Crystal & Space group & Method & Cell volume per atom [Å³/atom] \\
\hline
TaNi2Cu & No. 47 & HSE06 & 12.6 \\
MoCu2 & I4/mmm & SevenNet-0 (machine-learned potential) & 13.2 \\